SnGe (P3m1, no. 156), (11-20) biaxial strain, ε = +1.5% by GGA-PBEsol => lowest optical phonon at the zone centre (negative if imaginary) 34.43 cm⁻¹
Ti2CoIr2CuGa2 (P-4m2) by r²SCAN => lowest optical phonon at the zone centre (negative if imaginary) 86.12 cm⁻¹